DFT results

Within RPBE//r²SCAN+rVV10, the reaction O-Sn(NMe2)3* + OH → O-Sn(NMe2)2(NMeCH2)* + H2O (hydrogen abstraction by a radical; following O-H* + Sn(NMe2)4 → O-Sn(NMe2)3* + HNMe2; the grafted Sn is bonded to one O of the surface) on α-cristobalite SiO<sub>2</sub>(101) surface with a single-silanol density of 4.9 nm⁻² (1.63 nm² supercell) (remark: not checked against measurements; depends on whether the radical takes a hydrogen bond; the surface has already gained unpaired spins) is found to have a ΔE‡ (from the adsorbed state) of 0.45 eV and an energetic span of the reaction path, desorption included (largest rise from any state to a later one) of 0.45 eV.